Simulation summary

* Cu4NbRu (F-43m): r2SCAN Poisson's ratio from the Hill-averaged bulk and shear moduli 0.331, longitudinal wave velocity of the polycrystalline aggregate 5.707 km s⁻¹, polycrystalline shear wave velocity 2.869 km s⁻¹, Debye temperature from elastic constants 411.5 K